crystal  case  method  remark  result
H-covered Si(111)  reaction Si2H6(g) + H* → Si2H5* + H2(g) (exchange with a surface group; the molecule's Si atom gives one of its own H atoms to the leaving group, and takes the surface's) at a surface Si atom, 1.15 nm² cell  transition-state theory on r2SCAN+rVV10  not checked against measurements  decadic logarithm of the rate of passage over the barrier (s⁻¹ per empty site) starting from gas at 1 Torr and 400 °C -10.1; decadic logarithm of the rate of passage over the barrier (s⁻¹ per empty site) starting from gas at 1 Torr and 600 °C -6.6; decadic logarithm of the rate of passage over the barrier (s⁻¹ per empty site) starting from gas at 1 Torr and 800 °C -4.4; decadic logarithm of the rate of passage over the barrier (s⁻¹ per empty site) starting from gas at 1 Torr and 1000 °C -2.8; base-10 logarithm of the forward reaction rate constant (s⁻¹) from the adsorbed complex at 400 °C -1.7
amorphous SiO2 with 4.1 OH per nm²  etch step (*O)2Si(OH)2 + HF(g) → (*O)SiF(OH)2 + *OH (HF breaking the Si-O back bond), at a site where one Si atom starts bonded to O at 1.60, O at 1.63, O at 1.64, O at 1.64 Å, 1.45 nm² cell  transition-state theory on r2SCAN+rVV10  this method missed its lab check on barriers; one patch of a glass that a learned potential made; one site of one small amorphous model; the surface is metastable, as it has a lower form  log10 of the rate in s⁻¹ at which a free site reacts over the barrier with the gas at 1 Torr, 250 °C -1.0; log10 of the rate in s⁻¹ at which a free site reacts over the barrier with the gas at 1 Torr, 600 °C 0.5; log10 of the surface reaction rate constant in s⁻¹ at 25 °C, from the adsorbed state -4.8; log10 of the surface reaction rate constant in s⁻¹ at 250 °C, from the adsorbed state 2.5; log10 of the surface reaction rate constant in s⁻¹ at 600 °C, from the adsorbed state 6.4